Simulation summary

LAK ΔSCF on r²SCAN geometries predicts that a Ga atom (neighbours O at 1.81, 1.83, 1.84 and 1.89 Å; nearest metal In at 2.97 Å; 2.3 Å from the defect) at an O vacancy (charge +2; the missing O was bonded to 1 In and 2 Ga; nearest metals Ga at 2.2 Å, Ga at 2.3 Å, In at 2.5 Å, Ga at 2.8 Å and Ga at 3.6 Å) in non-crystalline In-Ga oxide of metal composition In:Ga = 1:1 (remark: not checked against measurements; a learned potential made the glass; without the cell's charged background, about 0.2 eV higher per unit of positive charge) has a core-electron binding energy shift ΔCEBE of Ga 2p from the Ga mean in the defect-free film of 0.71 eV.
r²SCAN ΔSCF gives a metal with a share of the trapped electrons at an O vacancy holding one H (charge -1; with two electrons trapped on metals) in non-crystalline Ga-Zn oxide of metal composition Ga:Zn = 2:1 (remark: not checked against measurements; a learned potential made the glass; without the cell's charged background, about 0.2 eV higher per unit of positive charge; some sites may ionize in a larger cell; some sites include a lasting rearrangement of the glass) an average Ga 2p binding energy shift for 40 sites occupied by Ga, with respect to the Ga average in the defect-free film of -0.58 eV, a ΔE_B(Ga 2p) relative to the Ga average in the defect-free film (minimum of 40 Ga sites) of -1.08 eV, a highest Ga 2p core-level shift among 40 Ga sites, relative to the mean Ga 2p binding energy of the defect-free film of -0.19 eV, a Ga 2p XPS binding energy shift from the gallium average of the defect-free film, mean of the 3 sites coordinated to 2 O and 1 H of -0.38 eV, a mean shift in Ga 2p core-electron binding energy (ΔCEBE) across the 32 sites whose first coordination shell is 3 O, measured from the Ga average in the defect-free film of -0.61 eV and a Ga 2p XPS binding energy shift from the gallium average of the defect-free film, mean of the 3 sites coordinated to 3 O and 1 H of -0.41 eV.
LAK ΔSCF on r²SCAN geometries gives a Ga atom (with a share of the trapped electrons; neighbours O at 1.86 and 1.98 Å; H at 1.63 Å; nearest metal Ga at 2.56 Å; 1.62 Å from the defect) at an O vacancy with one H 2.9 Å away (charge -1; as H on metal; the missing O was bonded to 3 Ga; the metals nearest to the vacant site are Ga at 1.5 Å, Ga at 1.6 Å, Ga at 2.1 Å, Ga at 3.1 Å and Ga at 3.5 Å) in amorphous Ga-Zn oxide (Ga:Zn = 5:1) (remark: not checked against measurements; a learned potential made the glass; metals trap two of the electrons; without the cell's charged background, about 0.2 eV higher per unit of positive charge) a core-electron binding energy shift ΔCEBE of Ga 2p from the Ga mean in the defect-free film of -0.62 eV.
r²SCAN ΔSCF gives a Ga atom (neighbours O at 1.82, 1.86, 1.86 and 1.90 Å; nearest metal Ga at 2.90 Å; 3.57 Å from the defect) at interstitial H (charge +1; as a hydroxyl; nearest metals In at 2.5 Å, Ga at 2.6 Å, In at 2.6 Å, Ga at 2.8 Å and In at 2.8 Å) in non-crystalline In-Ga oxide of metal composition In:Ga = 2:1 (remark: not checked against measurements; a learned potential made the glass; without the cell's charged background, about 0.2 eV higher per unit of positive charge) a core-electron binding energy shift ΔCEBE of Ga 2p from the Ga mean in the defect-free film of 0.20 eV.
LAK ΔSCF on r²SCAN geometries predicts that a Ga atom (neighbours O at 1.84, 1.85, 1.90 and 1.92 Å; nearest metal Ga at 2.95 Å; 1.72 Å from the defect) at an O vacancy (charge +2; the missing O was bonded to 3 Ga; nearest metals Ga at 1.7 Å, Ga at 2.1 Å, Ga at 2.8 Å, Ga at 3.1 Å and Ga at 3.6 Å) in amorphous Ga2O3 (remark: not checked against measurements; a learned potential made the glass; includes a lasting rearrangement of the glass; without the cell's charged background, about 0.2 eV higher per unit of positive charge) has a core-electron binding energy shift ΔCEBE of Ga 2p from the Ga mean in the defect-free film of 1.25 eV.
HSE06 ΔSCF gives a Ga atom (bonded to 3 N at 2.17 to 2.27 Å; 0.0 Å from the defect's centre; 0.2 Å into the Al0.25Ga0.75N from the interface at the metal face (0001) of Al0.25Ga0.75N) at a Ga dangling bond (backed by three N) (charge -1; 0.2 Å into the Al0.25Ga0.75N from the interface at the metal face (0001) of Al0.25Ga0.75N) in a stack of SiO2 on the polar faces of Al0.25Ga0.75N (remark: atoms' shifts narrowly missed their lab check; one small model of the interface) a defect-induced shift in the Ga 2p binding energy of the same atom of -1.50 eV.
PBEsol ΔSCF on HSE06 geometries gives a Ga atom (bonded to 1 H at 1.54 Å and 3 N at 1.96 to 2.01 Å; bonded to the added H; 0.7 Å into the GaN from the interface) at an N vacancy with added 2 H (charge +1; 0.3 Å into the amorphous SiO2 from the interface) in a stack of SiO2 on (1-100)-oriented GaN (remark: atoms' shifts narrowly missed their lab check; one small model of the interface; atoms move off their sites; a lower structure may be missing) a Ga 2p binding energy shift referenced to the average in the interior of defect-free GaN of 0.25 eV, a Ga 2p initial-state shift with respect to the average binding energy in the interior of the GaN without the defect of 0.12 eV and a screening contribution to the Ga 2p core-level shift, referenced to the average inside the GaN without the defect of 0.13 eV.
HSE06 ΔSCF on r²SCAN geometries gives a Ga atom (neighbours O at 1.81, 1.82, 1.83 and 1.88 Å; nearest metal Zn at 3.12 Å; 2.46 Å from the defect) at interstitial H (charge +1; as a hydroxyl; nearest metals Zn at 2.5 Å, Ga at 2.5 Å, Ga at 2.5 Å, Ga at 2.6 Å and Zn at 2.8 Å) in non-crystalline Ga-Zn oxide of metal composition Ga:Zn = 1:1 (remark: not checked against measurements; a learned potential made the glass; includes a lasting rearrangement of the glass; without the cell's charged background, about 0.2 eV higher per unit of positive charge) a core-electron binding energy shift ΔCEBE of Ga 2p from the Ga mean in the defect-free film of 0.34 eV.
PBEsol ΔSCF on r²SCAN geometries gives the point defect Ag_Ga in zinc-blende GaP (charge -2, atom: Ga with 4 P at 2.30 to 2.38 Å, 3.8 Å from the defect) (remark: such values missed their lab check, which had only other elements; one k-point can split like atoms by about 0.3 eV) a Ga 2p XPS chemical shift relative to the defect-free host of -0.66 eV.
HSE06 ΔSCF on r²SCAN geometries gives Ga_Al-C_O in alpha-Al2O3 (charge +2, atom: Ga with 5 O at 1.92 to 2.12 Å and 1 C at 1.98 Å, part of the defect) (remark: such values missed their lab check, which had only other elements) a Ga 2p core-level binding energy shift relative to substitutional Ga on the Al site in charge state 0 of 0.24 eV.
r²SCAN ΔSCF predicts that a Ga atom (neighbours O at 1.85, 1.89, 1.94 and 2.00 Å; H at 1.63 Å; nearest metal Ga at 3.09 Å; 1.63 Å from the defect) at interstitial H (charge -1; as H on metal; nearest metals Ga at 1.6 Å, Zn at 1.8 Å, Ga at 2.8 Å, Ga at 2.9 Å and Ga at 3.0 Å) in amorphous indium gallium zinc oxide with an atomic ratio of In:Ga:Zn = 1:4:1 (remark: not checked against measurements; a learned potential made the glass; usually not the lowest form at this charge; without the cell's charged background, about 0.2 eV higher per unit of positive charge) has a core-electron binding energy shift ΔCEBE of Ga 2p from the Ga mean in the defect-free film of -0.91 eV.
LAK ΔSCF on r²SCAN geometries gives a Ga atom (neighbours O at 1.88, 1.96, 1.97 and 1.98 Å; H at 1.66 Å; nearest metal Zn at 2.91 Å; 1.66 Å from the defect) at an O vacancy holding one H (charge +1; as H on metal; the missing O was bonded to 1 In, 2 Ga and 1 Zn; nearest metals Ga at 2.0 Å, Zn at 2.1 Å, In at 2.3 Å, Ga at 2.4 Å and Ga at 3.4 Å) in amorphous indium gallium zinc oxide with an atomic ratio of In:Ga:Zn = 2:3:1 (remark: not checked against measurements; a learned potential made the glass; includes a lasting rearrangement of the glass; without the cell's charged background, about 0.2 eV higher per unit of positive charge) a core-electron binding energy shift ΔCEBE of Ga 2p from the Ga mean in the defect-free film of 0.14 eV.
HSE06 ΔSCF on r²SCAN geometries gives a Ga atom (with a share of the trapped electrons; neighbours O at 1.94, 2.01 and 2.07 Å; nearest metal Zn at 2.46 Å; 1.85 Å from the defect) at an O vacancy holding one H (charge -1; as H on metal; the missing O was bonded to 1 In, 1 Ga and 1 Zn; nearest metals Zn at 1.7 Å, Ga at 1.9 Å, In at 2.6 Å, Ga at 3.0 Å and Ga at 3.4 Å) in amorphous indium gallium zinc oxide with an atomic ratio of In:Ga:Zn = 1:2:1 (remark: not checked against measurements; a learned potential made the glass; it may ionize in a larger cell; metals trap two of the electrons, and in HSE06 such forms are almost never as stable as charge +1; without the cell's charged background, about 0.2 eV higher per unit of positive charge) a core-electron binding energy shift ΔCEBE of Ga 2p from the Ga mean in the defect-free film of -0.77 eV.
HSE06 ΔSCF predicts that a Ga atom (bonded to 3 N at 1.97 to 2.10 Å and 1 Ga at 2.67 Å; 1.8 Å from the defect's centre; 6.4 Å into the GaN from the interface at the Ga face (0001) of GaN) at an N vacancy (charge -1; 6.2 Å into the GaN from the interface at the N face (000-1) of GaN) in a stack of pseudomorphic Al0.25Ga0.75N on GaN(0001) (remark: atoms' shifts narrowly missed their lab check; one small model of the interface; the alloy is an ordered stand-in) has a defect-induced shift in the Ga 2p binding energy of the same atom of -0.86 eV.
r²SCAN ΔSCF gives a Ga atom (with a share of the trapped electrons; neighbours O at 1.88, 1.88 and 1.93 Å; nearest metal Ga at 2.78 Å; 1.5 Å from the defect) at an O vacancy (charge 0; the missing O was bonded to 2 In and 2 Ga; nearest metals Ga at 1.5 Å, In at 1.8 Å, In at 2.2 Å, Ga at 2.5 Å and Ga at 3.7 Å) in amorphous In-Ga oxide (In:Ga = 1:2) (remark: not checked against measurements; a learned potential made the glass) a core-electron binding energy shift ΔCEBE of Ga 2p from the Ga mean in the defect-free film of -0.16 eV.
HSE06 ΔSCF on r²SCAN geometries gives a Ga atom (with a share of the trapped electrons; neighbours O at 1.86, 1.93 and 1.98 Å; nearest metal Ga at 2.44 Å; 1.39 Å from the defect) at an O vacancy with one H 3.0 Å away (charge -1; as H on metal; the missing O was bonded to 3 Ga; the metals nearest to the vacant site are Ga at 1.4 Å, Ga at 1.7 Å, Ga at 2.2 Å, Ga at 3.5 Å and Ga at 3.5 Å) in non-crystalline In-Ga oxide of metal composition In:Ga = 1:5 (remark: not checked against measurements; a learned potential made the glass; metals trap two of the electrons, and in HSE06 such forms are almost never as stable as charge +1; includes a lasting rearrangement of the glass; without the cell's charged background, about 0.2 eV higher per unit of positive charge) a core-electron binding energy shift ΔCEBE of Ga 2p from the Ga mean in the defect-free film of -0.42 eV.
LAK ΔSCF on r²SCAN geometries predicts that a Ga atom (neighbours O at 1.89, 1.91, 1.94 and 2.05 Å; H at 1.65 Å; nearest metal In at 3.15 Å; 1.65 Å from the defect) at an O vacancy holding two H (charge 0; as two H on metals; the missing O was bonded to 3 In and 1 Ga; nearest metals Ga at 2.1 Å, In at 2.2 Å, In at 2.2 Å, In at 2.3 Å and In at 3.6 Å) in amorphous In-Ga oxide (In:Ga = 3:1) (remark: not checked against measurements; a learned potential made the glass) has a core-electron binding energy shift ΔCEBE of Ga 2p from the Ga mean in the defect-free film of 0.05 eV.
r²SCAN ΔSCF on HSE06 geometries gives a Ga atom (bonded to 3 O at 1.78 to 1.89 Å and 1 N at 1.96 Å; bonded to the added N; 4.2 Å into the amorphous InGaZnO4 from the interface) at an O vacancy with added N (charge +4; spin moment 1 μB; 3.4 Å into the amorphous InGaZnO4 from the interface) in a stack of a-Al2O3/a-InGaZnO4 stack (remark: atoms' shifts narrowly missed their lab check; one small model of the interface; the mean of any spin-split line; includes a wider rearrangement of the stack; an unsure alignment; atoms move off their sites; the defect has rebonded away from its first site) a defect-induced shift in the Ga 2p binding energy of the same atom of 0.65 eV.
r²SCAN ΔSCF predicts that a Ga atom (neighbours O at 1.81, 1.83, 1.84 and 1.90 Å; nearest metal Zn at 3.00 Å) in amorphous In-Ga-Zn oxide (In:Ga:Zn = 3:2:1) (defect-free, quenched sample 7) (remark: not checked against measurements; a learned potential made the glass) has a core-electron binding energy shift ΔCEBE of Ga 2p from the Ga mean in the defect-free film of 0.21 eV.
LAK ΔSCF on r²SCAN geometries gives a Ga atom (with a share of the trapped electrons; neighbours O at 1.86, 1.90 and 1.93 Å; nearest metal Ga at 2.39 Å; 2.55 Å from the defect) at interstitial H (charge -1; as a hydroxyl; nearest metals Ga at 2.3 Å, Ga at 2.5 Å, Ga at 2.6 Å, Zn at 2.6 Å and In at 2.6 Å) in amorphous indium gallium zinc oxide with an atomic ratio of In:Ga:Zn = 2:1:2 (remark: not checked against measurements; a learned potential made the glass; metals trap two of the electrons, and in HSE06 such forms are almost never as stable as charge +1; includes a lasting rearrangement of the glass; without the cell's charged background, about 0.2 eV higher per unit of positive charge) a core-electron binding energy shift ΔCEBE of Ga 2p from the Ga mean in the defect-free film of -0.18 eV.
PBEsol ΔSCF on HSE06 geometries predicts that a Ga atom (bonded to 1 O at 1.91 Å and 3 N at 1.92 to 1.96 Å; bonded to the added O; 1.6 Å into the GaN from the interface at the N face (000-1) of GaN) at an N dangling bond (backed by three Ga) with O in place of the N (charge 0; 1.2 Å into the GaN from the interface at the N face (000-1) of GaN) in a stack of Al2SiO5 on (0001)-oriented GaN (remark: atoms' shifts narrowly missed their lab check; one small model of the interface) has a Ga 2p binding energy shift referenced to the average in the interior of defect-free GaN of 0.31 eV, a Ga 2p initial-state shift with respect to the average binding energy in the interior of the GaN without the defect of 0.08 eV and a screening contribution to the Ga 2p core-level shift, referenced to the average inside the GaN without the defect of 0.23 eV.
PBEsol ΔSCF on r²SCAN geometries gives N on As's site next to Sn on Ga's site in zinc-blende GaAs [F-43m] (charge -1, atom: Ga with 1 N at 1.93 Å and 3 As at 2.45 to 2.55 Å, 1.9 Å from the defect) (remark: such values missed their lab check, which had only other elements; one k-point can split like atoms by about 0.3 eV) a Ga 2p XPS chemical shift relative to the defect-free host of -0.24 eV.
LAK ΔSCF on r²SCAN geometries predicts that the nearest metal to an H on metal at an O vacancy holding one H (charge +1) in amorphous indium gallium zinc oxide with an atomic ratio of In:Ga:Zn = 1:3:2 (remark: not checked against measurements; a learned potential made the glass; without the cell's charged background, about 0.2 eV higher per unit of positive charge; some sites include a lasting rearrangement of the glass) has an average Ga 2p binding energy shift for 18 sites occupied by Ga, with respect to the Ga average in the defect-free film of 0.34 eV, a ΔE_B(Ga 2p) relative to the Ga average in the defect-free film (minimum of 18 Ga sites) of -0.04 eV, a highest Ga 2p core-level shift among 18 Ga sites, relative to the mean Ga 2p binding energy of the defect-free film of 0.80 eV and a Ga 2p XPS binding energy shift from the gallium average of the defect-free film, mean of the 14 sites coordinated to 3 O and 1 H of 0.34 eV.
PBEsol ΔSCF on HSE06 geometries gives a Ga atom (bonded to 3 O at 1.88 to 2.06 Å and 1 Zn at 2.38 Å; 1.7 Å from the defect's centre; 2.2 Å into the amorphous InGaZn4O7 from the interface) at an O vacancy (charge 0; 1.0 Å into the amorphous InGaZn4O7 from the interface) in a stack of a-Al2O3/a-InGaZn4O7 stack (remark: atoms' shifts narrowly missed their lab check; one small model of the interface; includes a wider rearrangement of the stack; atoms move off their sites) a defect-induced shift in the Ga 2p binding energy of the same atom of -0.62 eV, a Ga 2p ΔBE, initial-state part (with defect minus without, same atom) of -0.08 eV and a final-state contribution to the Ga 2p core-level shift relative to the same atom without the defect of -0.54 eV.